Computed values

crystal, case, theory, remark, net number of Ru atoms deposited per unit area per cycle at 100 °C [atoms/nm²], net number of Ru atoms deposited per unit area per cycle at 200 °C [atoms/nm²]
thermal ALD cycle Ru(dmbd)(CO)3 / purge / HCOOH / purge for Ru on Ru(0001), "doses: 10 Pa for 2 s then 100 Pa for 10 s, with 5 s purges, dmbd: 2,3-dimethylbutadiene", a mean-field microkinetic model on rev-vdW-DF2 (worse than guessing on published processes), "this model missed its lab check; the model has no sink for the precursor's carbon, so any that stays limits growth; no growth of Ru, with solid C favoured; that may be false, as this functional puts deposition too far uphill", 0.00, 0.00